DFT results

[sX-LDA] MgZn2N2 (space group P-3m1, trigonal), -1% biaxial strain in the (0001) plane: computed band gap = 1.21 eV
[optB88-vdW] CaPt4Ag (space group F-43m, cubic): computed band gap = 0.00 eV
[hybrid DFT (HSE06)] ordered Sn0.25Ge0.75Se (space group Pm, monoclinic): computed band gap = 1.19 eV
[hybrid DFT (HSE06)] NbVCl6 (space group I4/mmm, tetragonal) (remark: not the ground state; doubtful): computed band gap = 1.37 eV
[r²SCAN+D3(BJ)] MgLu2SnO6 (space group R-3, rhombohedral), on the lattice of MgLa2SnO6: computed band gap = 4.13 eV
[DFT (LDA)] PdTeIBr (space group P21/m) (remark: doubtful: the gap is so narrow that the bands may be crossed or inverted): computed band gap = 0.06 eV
[MS0] Ga2S2Te (space group I41md, tetragonal), +1.5% biaxial strain in the (110) plane: computed band gap = 2.45 eV
[M08-HX] ordered AlP0.5As0.25Sb0.25 (space group P-42m, tetragonal): computed band gap = 3.12 eV
[DD-r²SCANH+SOC] InPS3 (space group Cmc21): computed band gap = 0.94 eV
[rev-vdW-DF2] HfZr2Ti3N6 (space group C2/m, monoclinic): computed band gap = 0.00 eV
[DD-RSH-CAM] CsKLi2Se2 (space group P4mm): computed band gap = 3.87 eV
[hybrid DFT (HSE06)] Cs2K2ZnAs2 (space group R-3m, rhombohedral), on the lattice of Cs2K2ZnSb2: computed band gap = 0.90 eV
[hybrid DFT (HSE06)] Sc2ZnGeN4 (space group I-4, tetragonal), +0.8% biaxial strain in the (110) plane: computed band gap = 3.97 eV
[rev-vdW-DF2] scheelite-type BaWO4 (space group I41/a): computed band gap = 4.73 eV
[DFT (PBEsol)] ordered Cd0.75Hg0.25S0.5Te0.5 (space group P3m1, trigonal), +2% uniaxial strain along [0001], other dimensions held: computed band gap = 0.00 eV
[hybrid DFT (HSE06)] Nb3MoRu2 (space group Cmmm, orthorhombic), +0.75% biaxial strain in the (001) plane: computed band gap = 0.00 eV